Ir₄KO₈ (I4/m), neutral B interstitial defect (Bᵢ), 26-atom cell, from the pure elements
functional: GGA-PBE
energy of formation: -0.01 eV

wurtzite MgTe (P63mc), neutral Cu interstitial, under -0.75% of biaxial strain in the (0001) plane, 36-atom cell, Mg-rich
functional: GGA-PBE
energy of formation: 2.17 eV

ordered Ga₀.₂₅Al₀.₇₅N (C222), neutral Ga vacancy (V_{Ga}), under -2.4% of biaxial strain in the (110) plane ({100} on the underlying cubic axes), 32-atom cell, from the pure elements
functional: MACE-MPA-0 (machine-learned potential)
energy of formation: 6.96 eV

α-gallium(II) telluride, neutral Ga-on-Te antisite defect (Ga_{Te}) (site 2 of 3), 36-atom cell, Ga-rich
functional: PBE+D3
remark: doubtful: it includes the strain energy of another functional's geometry
energy of formation: 1.04 eV

Cd₂HgS₃ (P3m1), neutral S vacancy (V_{S}) (site 4 of 6), 36-atom cell, from the pure elements
functional: GGA-PBEsol
energy of formation: 2.10 eV

MgHfO₃ (magnesium hafnate) (R3c), neutral O self-interstitial (Oᵢ), 40-atom cell, from the pure elements
functional: PW91
remark: doubtful: it includes the strain energy of another functional's geometry
energy of formation: 1.68 eV

diamond cubic Si (Fd-3m), neutral Li interstitial, 32-atom cell, from the pure elements
functional: GGA-PBE
energy of formation: 0.33 eV

KICl₂ (potassium dichloroiodate(I)) (P2₁/c), neutral Cl-on-I antisite defect (Cl_{I}) (3-fold site), 32-atom cell, from the pure elements
functional: GGA-PBEsol
energy of formation: 0.49 eV